Calculated properties

Calculations on C12H10Cl2HgN2O4 (P-1) with r2SCAN and r2SCAN+rVV10 yield a high-frequency dielectric constant of 3.10, an ε_ion of 1.80, an index of refraction (n) of 1.76, a linear birefringence of 0.314, a reflectivity below the band gap of 0.076 and an optical polarizability of 33.1 Å³ per formula unit. Calculations on CaLaGa3OS6 (P21) with DFT (r2SCAN) yield a highest infrared-active longitudinal optical mode frequency of 648 1/cm. With DFT (r2SCAN), we obtain for TbCuS2 (P21/c) a heat capacity per unit mass at constant volume and 298 K of 0.323 J/(g K). Calculations on NaZnHP2O7 (P-1) with DFT (r2SCAN) yield a heat capacity per unit mass at constant volume and 298 K of 0.708 J/(g K). With r2SCAN+rVV10, we obtain for AmOBr (P4/nmm) (at 300 K) a lattice thermal conductivity along the a axis within a single 100 nm grain of 5.6 W m⁻¹ K⁻¹, a single-grain lattice thermal conductivity κ_l (b axis, 100 nm grain) of 5.6 W m⁻¹ K⁻¹ and a grain-interior phonon thermal conductivity parallel to c at 100 nm grain size of 0.67 W m⁻¹ K⁻¹. With r2SCAN+rVV10, we obtain for RbLaS2 (R-3m) (temp. 600 K) a median free path of the heat carriers of 11 nm, a median speed of heat-carrying phonons of 2.1 km/s and a thermal-conductivity-weighted median phonon lifetime of 5.2 ps. Calculations on SrTa4O11 (P6322) with DFT (r2SCAN) yield a static dielectric constant of 40. With DFT (r2SCAN), we obtain for HoAgSe2 (P212121) a Frohlich constant for electrons of 1.63, an electron-polaron binding energy E_b of 39 meV, an electron polaron effective mass of 1.3 m_e, a Frohlich coupling strength for holes of 1.31, an E_bind of the hole polaron of 31 meV and an effective mass of the hole polaron of 0.73 m_e. With DFT (r2SCAN), we obtain for TlNbOBr4 (C2) (remark: signs depend on the cell's orientation) a second-order non-linear optical coefficient d23 of -23.6 pm/V, a second-order non-linear optical coefficient d22 of -16.8 pm/V, a second-order non-linear optical coefficient d16 of -8.00 pm/V and a second-order non-linear optical coefficient d14 of 5.44 pm/V. Calculations on Fe2TaTe3 (P21/m) with r2SCAN+rVV10 yield an RMS atomic displacement (Te, a axis, 298 K) of 0.097 angstrom, a u_rms(Te) along b at 298 K of 0.096 angstrom and an rms vibrational amplitude of tellurium in the c direction at 298 K of 0.095 angstrom. Calculations on pyrochlore Tm2Ru2O7 (temp. 300 K) with DFT (r2SCAN) yield a 50% thermal conductivity accumulation frequency of 50 1/cm and a 90% thermal conductivity accumulation frequency of 194 1/cm. Calculations on BaLu2Te4 (Pnma) with r2SCAN+rVV10 yield an average on-site harmonic force constant for barium of 58 N/m, an average on-site harmonic force constant for lutetium of 101 N/m and an average on-site harmonic force constant for tellurium of 85 N/m. With r2SCAN + spin-orbit coupling, we obtain for electrons in KSe3 (C2) (remark: The undoped crystal's own electrons and holes change the coefficient by 10 μV/K or more up to 10¹⁸ per cm³ at 600 K and up to 10¹⁹ at 900 K, and the second set's often at heavier doping and lower temperature too. Those values hang on the gap, and on giving electrons and holes the same relaxation time. r2SCAN usually makes a gap too narrow. HSE06 gives these bands a gap of 1.12 eV) a Seebeck coefficient at 300 K and a carrier concentration of 1e+18 cm⁻³ of -489 μV/K, a Seebeck coefficient at 300 K and a carrier concentration of 1e+19 cm⁻³ of -300 μV/K, a Seebeck coefficient at 300 K and a carrier concentration of 1e+20 cm⁻³ of -154 μV/K and a Seebeck coefficient at 300 K and a carrier concentration of 1e+21 cm⁻³ of -50 μV/K. With DFT (r2SCAN), we obtain for the Sn 3d level in NbSn2 (Fddd) (reference: white tin, in space group 141) a core-electron binding energy (CEBE) measured from the Fermi level of 484.70 eV, a XPS binding energy shift of -0.20 eV, an initial-state BE shift of -0.29 eV and a final-state contribution to the core-level shift of 0.09 eV. With r2SCAN+rVV10, we obtain for Bi6MnSe10 (R-3m) a per-axis rms displacement of Bi atoms from equilibrium at 298 K of 0.114 angstrom, a per-axis rms displacement of Mn atoms from equilibrium at 298 K of 0.118 angstrom and a per-axis rms displacement of Se atoms from equilibrium at 298 K of 0.107 angstrom. Calculations on Al3AsSe3 (Cm) with r2SCAN and r2SCAN+rVV10 yield a maximum Pockels coefficient r_max of 1.77 pm/V, a max. electro-optic FOM (n³r) of 26.4 pm/V and a largest n³r divided by the dielectric constant along the field of 3.01 pm/V.